Compound	Space group	Case	Method	Calculated bandgap [eV]
NbMnRuIr	F$\bar{4}$3m	+1% (111) biaxial strain	vdW-DF-cx	0.00